Computed values

formula	symmetry	system	functional	remark	theoretical E_gap [eV]	measured
Li2MgIn	Fm-3m	(110) surface, 11.7 Å film	hybrid DFT (HSE06)	-	0.00	-
Au₂Ag₃Zn₆ intermetallic	No. 12	(100) facet, 18.7 Å film	DFT (LDA)	-	0.00	-
potassium tantalate (KTaO₃)	No. 15	(010) facet, 10.6 Å film	HISS	-	5.54	bulk KTaO3 (perovskite, Pm-3m): band gap 3.5 eV (approximate)
scandium aluminum silicide Sc₂AlSi₂	No. 127	-	HSEsol	-	0.00	-
PbCdSTe	No. 160	(112̄0) facet, 8.4 Å film	HSE06@PBE	-	1.78	-
CaAu₂GaAl intermetallic	-	(100) surface slab, about 8 Å thick	hybrid DFT (HSE06)	-	0.00	-
potassium peroxide (KO)	No. 64	(110) facet, 9.6 Å film	hybrid DFT (HSE06)	-	2.42	-
potassium sodium strontium bromide KNaSr₂Br₆	No. 146	-	DFT (r2SCAN)	-	5.21	-
WRh₅ intermetallic	No. 38	(010) facet, 6.8 Å film	hybrid DFT (HSE06)	-	0.00	-
CaY₃Bi₄ intermetallic	No. 13	(010) facet, 8.8 Å film	r2SCAN+SOC	-	0.00	-
yttrium silver silicide YAgSi	No. 62	(100) facet, 14.1 Å film	hybrid DFT (HSE06)	-	0.00	-
titanium vanadium molybdenum nitride TiVMo₂N₄	No. 187	-	TM	-	0.00	-
zirconium titanium nitride ZrTiN	No. 12	(010) facet, 4.7 Å film	HSEsol	-	0.00	-
NbPd₃Zn₂ intermetallic	No. 123	-	hybrid DFT (HSE06)	-	0.00	-
TiCoNiZn intermetallic	No. 216	-	HISS	-	0.00	-
PbCd₂STe₂	No. 156	-	r2SCAN+SOC	-	1.18	-
Ag3Cu2Al3	R3m	(11-20) surface, 7.1 Å film	HSE12s	-	0.00	-
LiLa₂SbO₆	No. 14	(010) facet, 8.6 Å film	hybrid DFT (HSE06)	-	3.98	-
indium tin sulfide In₂SnS	No. 122	(110) facet, 6.6 Å film	hybrid DFT (HSE06)	-	0.70	-
Ge₂AlTaO₆	No. 146	free-standing 2D crystal, 1 layer	LDA (VWN)	-	2.78	-
ordered In₀.₅Al₀.₅P	No. 122	(110) facet, 8.0 Å film	DFT (r2SCAN)	-	1.84	In0.5Al0.5P (alloy, F-43m): smallest direct gap 2.61 eV (film, 6e+17 carriers per cm³, p-type cladding layer in laser structure, photoreflectance)
Hg₂Zn₆S₆TeSe	No. 6	-	revM06	doubtful	1.67	-
yttrium gold copper silicide YAuCuSi₂	-	(100) surface slab, about 10 Å thick	HISS	-	0.00	-
Ti₂RuPtBi₂ intermetallic	No. 122	-	HSE12	-	1.45	-
NbNi4	Imma	(001) surface, 6.1 Å film	HSE12	-	0.00	-
IrCu	-	(100) film, about 11 Å thick ({111} on the underlying cubic axes), with Pt for the outermost Cu	hybrid DFT (HSE06)	-	0.00	-
Na₂ZnSiSe₄	No. 82	(100) facet, 10.0 Å film	hybrid DFT (HSE06)	-	3.24	-
MoPt intermetallic	No. 123	(101) facet, 6.8 Å film	BEEF-vdW	-	0.00	-
barium cuprate (BaCuO₂)	No. 152	(101̄0) facet, 6.5 Å film	DFT (r2SCAN)	-	0.65	-
potassium scandium oxide KScO₂	No. 194	-	hybrid DFT (HSE06)	-	5.49	-
tin ditelluride (SnTe₂)	No. 164	(112̄0) facet, 10.7 Å film	hybrid DFT (HSE06)	-	0.00	-
LaIrIn₂ intermetallic	No. 63	(010) facet, 10.2 Å film	hybrid DFT (HSE06)	-	0.00	-